Simulation summary

CuZnS2 [I-42d], slab: large
functional: RPBE
remark: +0.45 eV on another face
ΔE_HCOO* (RPBE): 0.04 eV